Simulation summary

## hydroxylated α-cristobalite SiO2(101) (single silanols, 4.9 OH/nm²), band of the Si-O stretch of OH bonded to Si (mixed with the bend of OH bonded to Si; motion of the slab's own bonds; 5 modes per cell) at the reacting site before the step Hf-O-H* + AlMe3 → Hf-O-AlMe2* + CH4 (earlier: HfCl4 binds at O-H and loses Cl as HCl, then H2O replaces the grafted group's Cl with OH, releasing HCl (three times)), cell area 1.6 nm²
GGA-PBEsol results
remark: not checked against measurements
IR intensity per cell with the field normal to the surface: 200 km/mol

## Si(100)-(2×1):H with one H bonded to each Si of every dimer, band of the bend of SiH bonded to three Si (10 modes per cell) at the reacting site before the step Si-H* + MoCl5 → Si-MoCl4* + HCl, cell area 1.2 nm²
r2SCAN+rVV10 results
remark: not checked against measurements
IR intensity per cell with the field normal to the surface: 1.1 km/mol

## β-Si3N4(0001) covered with NH2 (6.0 nm⁻²) and NH (6.0 nm⁻²), band of the C-H stretch of CH3 bonded to N (one mode per cell) at the reacting site before the step N-Hf(NH2)(NEtMe)2* + NH3 → N-Hf(NH2)2(NEtMe)* + HNEtMe (earlier: Hf(NEtMe)4 binds at N-H and loses NEtMe as HNEtMe, then NH3 replaces the grafted group's NEtMe with NH2, releasing HNEtMe), cell area 1.5 nm²
GGA-PBEsol results
remark: not checked against measurements
IR intensity per cell with the field normal to the surface: 1.5 km/mol